LaSn2O6 (I-42m) by MACE-MPA-0 (machine-learned potential) => atomic volume 15 Å³ per atom
YFe2GeP (I4mm), (1 0 0) slab, 7.7 Å thick layer by HSE06 => theoretical bandgap 0.0 eV
Zr2PtGe (P21/m), (0 1 0) slab, 7.8 Å thick layer by HISS+SOC (remark: doubtful: it includes the strain energy of another functional's geometry) => surface formation energy 2.0 J/m²
Sc4Au2CuGa (R-3m), (11-20) slab, 4.7 Å thick layer by HSE12s => density of states within about 0.2 eV of the Fermi energy 0.613 states/eV per atom
Pb5Se3Te2 (Immm), neutral point defect Va_Pb (site 1 of 3), relative to the pure elements, supercell of 30 atoms by MACE-MPA-0 (machine-learned potential) => defect formation energy 1.5 eV
Sn2S3Se (P-1), isolated sheet, 1 layer thick by r²SCAN+rVV10 => conduction-band effective mass 0.35 m₀
K2HgSnSe4 (I-42m), neutral Se vacancy, 32-atom cell by HSE06 => theoretical largest spacing between adjacent energy levels near the Fermi level 2.053 eV, theoretical energy gap between occupied and unoccupied states 2.053 eV [experimental value: undoped K2HgSnSe4 (tetragonal): band gap 2.01 eV]
SrCuGaN (P4/nmm) by OFR2 (remark: doubtful) => density of states within about 0.2 eV of the Fermi energy 0.276 states/eV per atom
tetragonal perovskite PTO, point defect As_O (1-fold site), 1 out of 18 by HSE06 => theoretical largest spacing between adjacent energy levels near the Fermi level 1.494 eV, theoretical energy gap between occupied and unoccupied states 0.000 eV, net spin magnetisation per cell 1 Bohr magnetons, maximum spin magnetic moment on a single atom 0.330 Bohr magnetons
LaYNiCu (Amm2) by MACE-MPA-0 (machine-learned potential) (remark: without LO-TO splitting) => ω_max(Γ) 145 cm-1
NiSe (P63/m), (0001) surface, 3.7 Å film by LDA => theoretical minimum direct energy gap 0.178 eV
TiSiC2 (P-4m2), (100) surface, 14.3 Å film by r2SCAN => VBM depth below vacuum 4.4 eV